compound  space group  functional  volume [Å³/atom]
TlScIn2F6  #148  DFT (r2SCAN)  18.7
PrCdAsO  P4/nmm  DFT (r2SCAN)  20.5